With r2SCAN+U, we obtain for Ta2MnZnO8 (C2, no. 5) a spin splitting between the valence band edges of 0.09 eV and an opposite-spin CBM relative to the overall CBM of 1.00 eV.
With r2SCAN+rVV10, we obtain for UBr2F (R3m) a spin splitting between the valence band edges of 3.01 eV and an opposite-spin CBM relative to the overall CBM of 0.71 eV.
With r2SCAN+U, we obtain for Ni(NO3)2 (Pa-3) a spin splitting between the valence band edges of 0.69 eV and an opposite-spin CBM relative to the overall CBM of 0.01 eV.
Calculations on CrIn3Cl6 (R-3c, no. 167) with r2SCAN+U+rVV10 yield a spin splitting between the valence band edges of 0.00 eV and an opposite-spin CBM relative to the overall CBM of 1.17 eV.
With r2SCAN+U, we obtain for CrV5P6O24 (P1, no. 1) a spin splitting between the valence band edges of 0.06 eV and an opposite-spin CBM relative to the overall CBM of 0.08 eV.
With r2SCAN+rVV10, we obtain for UCl3·6H2O (P2/c, no. 13) a spin splitting between the valence band edges of 4.42 eV and an opposite-spin CBM relative to the overall CBM of 0.09 eV.
Calculations on USrTlBr6 (P-31c, no. 163) with r2SCAN+U yield a spin splitting between the valence band edges of 1.85 eV and an opposite-spin CBM relative to the overall CBM of 0.35 eV.
With r2SCAN+U+rVV10, we obtain for Ga2MnCl8 (Pc, no. 7) a spin splitting between the valence band edges of 0.36 eV and an opposite-spin CBM relative to the overall CBM of 0.00 eV.
Calculations on Na4PuO4(OH)3·2H2O (P-1) with r2SCAN+U yield a spin splitting between the valence band edges of 0.10 eV and an opposite-spin CBM relative to the overall CBM of 0.10 eV.
Calculations on HfNb3(PO4)6 (R3) with r²SCAN yield a spin splitting between the valence band edges of 3.56 eV and an opposite-spin CBM relative to the overall CBM of 0.15 eV.
Calculations on Rb2PuO3 (C2/m) with r2SCAN+U yield a spin splitting between the valence band edges of 1.34 eV and an opposite-spin CBM relative to the overall CBM of 1.15 eV.
Calculations on C16H16CuN4O8 (P-1, no. 2) with r2SCAN+rVV10 yield a spin splitting between the valence band edges of 0.00 eV and an opposite-spin CBM relative to the overall CBM of 0.38 eV.
Calculations on Gd3Si6N11 (P4bm, no. 100) with r²SCAN yield a spin splitting between the valence band edges of 0.12 eV and an opposite-spin CBM relative to the overall CBM of 0.36 eV.
With r²SCAN, we obtain for IrF4 (P212121, no. 19) a spin splitting between the valence band edges of 0.20 eV and an opposite-spin CBM relative to the overall CBM of 1.30 eV.
Calculations on C28H28N2NiO2S4 (P-1, no. 2) with r2SCAN+rVV10 yield a spin splitting between the valence band edges of 0.80 eV and an opposite-spin CBM relative to the overall CBM of 0.03 eV.
Calculations on TlGdMo2O8 (P-3m1) with r²SCAN yield a spin splitting between the valence band edges of 0.07 eV and an opposite-spin CBM relative to the overall CBM of 0.12 eV.
With r2SCAN+U, we obtain for K2CoBr2F2 (C2/m) a spin splitting between the valence band edges of 0.11 eV and an opposite-spin CBM relative to the overall CBM of 1.21 eV.
Calculations on CrMgNaF6 (P-31c, no. 163) with r2SCAN+U yield a spin splitting between the valence band edges of 2.26 eV and an opposite-spin CBM relative to the overall CBM of 0.80 eV.
With r2SCAN+rVV10, we obtain for C10H12CoN6O6 (C2/c, no. 15) a spin splitting between the valence band edges of 0.20 eV and an opposite-spin CBM relative to the overall CBM of 0.05 eV.
Calculations on C32H26CoF6N4O6 (P-1, no. 2) with r2SCAN+rVV10 yield a spin splitting between the valence band edges of 0.58 eV and an opposite-spin CBM relative to the overall CBM of 0.06 eV.
Calculations on Na2CeYS4 (P2/m) with r²SCAN yield a spin splitting between the valence band edges of 2.07 eV and an opposite-spin CBM relative to the overall CBM of 0.09 eV.
Calculations on ULi2Cs3Cl9 (P-3m1, no. 164) with r2SCAN+U yield a spin splitting between the valence band edges of 0.65 eV and an opposite-spin CBM relative to the overall CBM of 0.93 eV.
With r2SCAN+U+rVV10, we obtain for ordered Rb0.5K0.5VCl4 (R-3, no. 148) a spin splitting between the valence band edges of 1.70 eV and an opposite-spin CBM relative to the overall CBM of 0.88 eV.
With r2SCAN+U, we obtain for CuNi2Ti3P6O24 (P1, no. 1) a spin splitting between the valence band edges of 0.39 eV and an opposite-spin CBM relative to the overall CBM of 0.01 eV.
With r2SCAN+U, we obtain for Fe3B7O14 (Cc, no. 9) a spin splitting between the valence band edges of 0.97 eV and an opposite-spin CBM relative to the overall CBM of 2.34 eV.
With r2SCAN+U, we obtain for PuRhAcO6 (P312, no. 149) a spin splitting between the valence band edges of 0.30 eV and an opposite-spin CBM relative to the overall CBM of 0.91 eV.
With r2SCAN+rVV10, we obtain for Rb2UNpSe6 (Fm-3m) a spin splitting between the valence band edges of 0.15 eV and an opposite-spin CBM relative to the overall CBM of 0.20 eV.
Calculations on Cs5Ti2S6 (C2/c) with r2SCAN+rVV10 yield a spin splitting between the valence band edges of 1.44 eV and an opposite-spin CBM relative to the overall CBM of 0.18 eV.
Calculations on Be2CdKF8 (C2/m, no. 12) with r²SCAN yield a spin splitting between the valence band edges of 0.01 eV and an opposite-spin CBM relative to the overall CBM of 5.21 eV.
Calculations on TiAmO3Cl (C2/m, no. 12) with r²SCAN yield a spin splitting between the valence band edges of 2.20 eV and an opposite-spin CBM relative to the overall CBM of 1.31 eV.
Calculations on UCaRbI6 (P-31c, no. 163) with r2SCAN+U yield a spin splitting between the valence band edges of 1.55 eV and an opposite-spin CBM relative to the overall CBM of 0.52 eV.
With r2SCAN+U, we obtain for CrAl19O30 (P1, no. 1) a spin splitting between the valence band edges of 1.05 eV and an opposite-spin CBM relative to the overall CBM of 0.47 eV.